PBEsol gives Y4P2S3 [P-43m] (remark: doubtful: it includes the strain energy of another functional's geometry) a formation enthalpy of -1.35 eV per atom. PET-OMat-S (machine-learned potential) predicts that Nb2VSi6 [C222] has a formation enthalpy of -0.50 eV per atom. PET-MAD-S 1.6 (machine-learned potential) gives In3Al2AsSb4 [Cm] a formation enthalpy of -0.27 eV per atom. LDA predicts that ordered In0.75Ga0.25Sb [Cm] (remark: doubtful: it includes the strain energy of another functional's geometry) has a formation enthalpy of -0.08 eV per atom. r²SCAN gives CuPt-ordered Ga0.5Al0.5As [R3m] (remark: doubtful: it includes the strain energy of another functional's geometry) a formation enthalpy of -0.54 eV per atom. PET-OMat-S (machine-learned potential) predicts that Au2CuSn3 [Cmc21] has a formation enthalpy of -0.15 eV per atom. LDA predicts that NbV4Si3 [I4/mcm] has a formation enthalpy of -0.53 eV per atom. LAK predicts that Ge2SSe [P21/m] (remark: doubtful: it includes the strain energy of another functional's geometry) has a formation enthalpy of -0.19 eV per atom. LDA predicts that spinel MgIn2O4 has a formation enthalpy of -2.17 eV per atom. PET-OMAD-S (machine-learned potential) predicts that W3VS8 [Pmm2] (remark: doubtful: it includes the strain energy of another functional's geometry) has a formation enthalpy of -0.94 eV per atom. LDA gives LaYSc2O6 [Cm] a formation enthalpy of -3.82 eV per atom. PET-OMAD-S+D3(BJ) (machine-learned potential) gives InGaAlAs3 [Cm] a formation enthalpy of -0.24 eV per atom.